Task: estimate the hybrid DFT (HSE06) result for a Pd atom occupying an Al lattice site in GaAl3P4 [P-43m, #215] (an ordered alloy).
Answer: nearest-neighbour distance dNN of Pd (neighbour: P), charge +1 2.33 Å, Pd off-site displacement, q = +1 0.18 Å, nearest-neighbour distance dNN of Pd (neighbour: P), charge -1 2.37 Å and Pd off-site displacement, q = -1 0.12 Å

Task: estimate the DD-RSH-CAM result for Pd on B's site in zinc-blende BP [F-43m].
Answer: nearest-neighbour distance dNN of Pd (neighbour: P), charge +1 2.17 Å, Pd off-site displacement, q = +1 0.30 Å, nearest-neighbour distance dNN of Pd (neighbour: P), charge -1 2.17 Å and Pd off-site displacement, q = -1 0.17 Å